Computed values

Formula	Symmetry	Functional	Bulk modulus B0 [GPa]
Pt4BaSi4	I4/m, No. 87	r²SCAN	133
Ba2Ag2ZnO2Se2	I4/mmm	r²SCAN	68
Rh4HfSc5	P4/mmm, No. 123	r²SCAN	125
SrYNi2P2	P-3m1	r²SCAN	105
Au2Pd2Mo	P-3m1, No. 164	r²SCAN	175
Pt8Mn	Immm, No. 71	r²SCAN	251
La4AsTe2S	P2/m, No. 10	r2SCAN+rVV10	68
ordered CuIn0.5Al0.5Se2	I-42m, No. 121	r²SCAN	67